DFT-r2SCAN run on YAg2 (I4/mmm), r2SCAN structure finished: (ρ₀λ)_a, constant mean free path = 16.1 ×10⁻¹⁶ Ω m², c-axis ρ₀λ figure of merit in the constant-mean-free-path approximation = 17.6 ×10⁻¹⁶ Ω m², resistivity × mean free path (constant MFP, based on direction-averaged conductivity) = 16.6 ×10⁻¹⁶ Ω m²
PBEsol ΔSCF on r2SCAN+rVV10 geometries run on uncovered (110) face of tungsten, surface W atom (bonded to 10 W, and to Cl of the adsorbate; level with the adsorbate-free surface's top heavy atom; one of 3 alike) beside reacted TaCl5 (split into Cl4Ta (on W) and Cl (on W)), at a coverage of 0.88/nm² (remark: its lab check passed, but had no case like this; other products may be lower) finished: W 4f7/2 BE (vs. EF, one-point calibration to experiment) = 31.24 eV, XPS chemical shift of W 4f7/2 from the substrate component = -0.15 eV